Computed values

## (010)-oriented Ca<sub>2</sub>MnBiO<sub>6</sub> surface in No. 12, 11.1 Å thick film
DFT (PBEsol) results
remark: not the ground state
calculated electronic band gap: 0.00 eV

## YAg<sub>2</sub>In, (110) film, approx. thickness 10 Å, Cu instead of the outermost Ag
HSEsol results
calculated electronic band gap: 0.00 eV

## In<sub>2</sub>Ga<sub>2</sub>B<sub>4</sub>AsP<sub>7</sub> in No. 1
r2SCANh results
calculated electronic band gap: 1.09 eV

## TiRh<sub>2</sub>, (010) film, approx. thickness 8 Å, Ir instead of the outermost Rh
HSE06 hybrid DFT results
calculated electronic band gap: 0.00 eV